We ran r2SCAN+rVV10 on hexagonal La (0001) on a CoSi$_2$ (111) substrate and found that its work of separation is 3.76 J/m², its shortest distance across is 2.97 Å and its contact potential is -1.84 eV. We ran r2SCAN+rVV10 on Pnma ThS2(001) on P63mc CdSe(10-10) and found that its work of separation is 1.01 J/m², its shortest distance across is 2.54 Å and its interface dipole is -0.291 eV. We ran r2SCAN+rVV10 on rock-salt NbN (100) on a Cu$_2$MgSiSe$_4$ (010) substrate (remark: this method failed a lab check: work of separation) and found that its work of separation is 0.843 J/m². We ran r2SCAN+rVV10 on P63/mmc Hf(0001) on P63/mmc Mg(0001), fit 2 and found that its work of separation is 2.39 J/m², its shortest distance across is 2.94 Å and its contact potential is 0.792 eV. When Fm-3m TiN(100) on P-4m2 AlInP2(100) [zincblende (110)] is calculated with r2SCAN+rVV10 (remark: this method failed a lab check: work of separation), the work of separation is 0.850 J/m². When Sb$_2$Te$_3$ (0001) on a rhombohedral GeTe (11$\bar{2}$0) substrate is calculated with r2SCAN+rVV10, the work of separation is 0.314 J/m², the shortest distance across is 3.36 Å and the interface dipole is -0.0747 eV. When a bilayer of CaTeO$_3$ is calculated with r2SCAN+rVV10, the work of separation is 0.346 J/m², the shear stiffness is 47.5 GPa/nm and the gap between the layers' outermost nuclei is 2.09 Å. We ran r2SCAN+rVV10 on CaCN$_2$ (01$\bar{1}$2) on a ZnGeP$_2$ (110) substrate and found that its work of separation is 0.961 J/m², its shortest distance across is 2.12 Å and its interface dipole is -2.26 eV. We ran r2SCAN+rVV10 on Al (111) on a V$_2$AlC (0001) substrate, fit 2 and found that its work of separation is 4.53 J/m², its shortest distance across is 2.65 Å and its contact potential is -0.704 eV. We ran r2SCAN+rVV10 on Na (110) on a TmAu (110) substrate and found that its work of separation is 1.01 J/m², its shortest distance across is 2.91 Å and its contact potential is -0.761 eV. We ran r2SCAN+rVV10 on NaRhO$_2$ (0001) on a trigonal SiO$_2$ (10$\bar{1}$0) substrate and found that its work of separation is 0.527 J/m², its shortest distance across is 1.66 Å and its interface dipole is -2.88 eV. When YB$_{12}$ (110) on an YCrO$_3$ (100) substrate is calculated with r2SCAN+rVV10 (remark: this method failed a lab check: work of separation), the work of separation is 2.52 J/m². We ran r2SCAN+rVV10 on Au (001) deposited on C-terminated WC (0001) and found that its work of separation is 2.70 J/m², its work of adhesion (at most twice the metal's surface energy) is 2.70 J/m² and its spacing is 1.64 Å. We ran r2SCAN+rVV10 on CaSnF$_6$ (01$\bar{1}$2) on a CuGaS$_2$ (101) substrate and found that its work of separation is 0.492 J/m², its shortest distance across is 2.01 Å and its interface dipole is -1.43 eV. When hexagonal BN (0001) on an InP (111)B substrate, fit 2 is calculated with r2SCAN+rVV10, the work of separation is 0.319 J/m², the shortest distance across is 2.49 Å and the interface dipole is -1.11 eV. We ran r2SCAN+rVV10 on Lu$_2$Ti$_2$O$_7$ (110) on a SnO$_2$ (110) substrate and found that its work of separation is 0.947 J/m², its shortest distance across is 2.01 Å and its interface dipole is -1.48 eV.